Calculated properties

| crystal | symmetry | case | method | ¹⁴N principal hyperfine coupling constant (smallest in magnitude) [MHz] | ¹⁴N A-tensor eigenvalue of intermediate magnitude [MHz] | principal ¹⁴N hyperfine coupling constant of largest magnitude [MHz] | part of the ¹⁴N hyperfine constant a_iso due to core-electron spin polarization [MHz] |
|---|---|---|---|---|---|---|---|
| wurtzite AlN | P63mc | Ca on Al's site next to Ga on Al's site, charge +1, spin 1, about C1 symmetry, nucleus: N with 2 Al at 1.90 to 1.93 Å, 1 Ga at 1.95 Å and 1 Ca at 2.22 Å, with the most spin | hybrid DFT (HSE06) | -5.77 | -6.05 | 48.1 | -17.9 |